Simulation summary

We ran optB86b-vdW+U on Cl8Mn3Na2 (#166) (uud state) and found that its highest spin magnetic moment among all atomic sites is 4.604 Bohr magnetons and its energy relative to the solution from a ferromagnetic initial guess is -0.886 meV per Mn atom.
We ran rVV10 on Cu3Ge2O6Zn (#99) (lattice parameters set to Ge2Sn3ZnO6 values) (remark: doubtful) and found that its highest spin magnetic moment among all atomic sites is 0.176 Bohr magnetons.